DFT results

KLiTmF5 in P21/c by r2SCAN -> stiffness coefficient c46 0.0 GPa
La2Ni5B4 in C2/m, no. 12 by r2SCAN -> Bader volume averaged over La sites 19.7 Å^3, Bader volume averaged over Ni sites 12.9 Å^3, Bader volume averaged over B sites 8.8 Å^3
La10Sb3Te3 in P-62m by r2SCAN+rVV10 -> lanthanum 5d density of states at the Fermi energy per eV per lanthanum atom 0.90, lanthanum 4f density of states at the Fermi energy per eV per lanthanum atom 0.091, antimony 5s density of states at the Fermi energy per eV per antimony atom 0.005, antimony 5p density of states at the Fermi energy per eV per antimony atom 0.080, tellurium 5s density of states at the Fermi energy per eV per tellurium atom 0.005, tellurium 5p density of states at the Fermi energy per eV per tellurium atom 0.059
CaLa4Cu6S10 in P-1, no. 2 by r2SCAN -> energy above the convex hull 4 meV per atom, crystal binding energy relative to isolated atoms 4.93 eV atom⁻¹, crystal density 5.16 g/cm3
Y2FeIr2 in Immm by r2SCAN -> Bader volume averaged over Y sites 15.1 Å^3, Bader volume averaged over Fe sites 15.8 Å^3, Bader volume averaged over Ir sites 26.5 Å^3
Sc11Pt4In9 in Cmmm, no. 65 by r2SCAN -> NN Sc–Pt separation 2.68 Å, NN Pt–In separation 2.95 Å, NN Sc–In separation 3.04 Å
TaPd5Pt6 in Immm, no. 71 by r2SCAN -> interband contribution to ε2 at 3 eV 15, interband contribution to ε2 at 5 eV 5.8
Rb3Cu2NiF9 in P-3m1, no. 164 by r2SCAN+U -> NN Cu–F separation 2.03 Å, NN Ni–F separation 2.03 Å, NN Rb–F separation 2.87 Å
ZrTi2GaC in P4/mmm by r2SCAN -> real part of the dielectric function at 633 nm 17, Im(ε) at 633 nm 17
Sc3Au4Zn in P4/mmm, no. 123 by r2SCAN -> ρ × λ (worst axis) 17.6 ×10⁻¹⁶ Ω m²
RhIr3Si4 in Pm by r2SCAN -> magnetic polarization J 0.012 T, spin polarisation at the Fermi level 11 %
GdPoI in Pmmn, no. 59 by r2SCAN+rVV10 -> electron effective mass along the b axis 0.96 m₀, conduction-band effective mass along a 1.4 m₀, electron effective mass along the c axis 2.1 m₀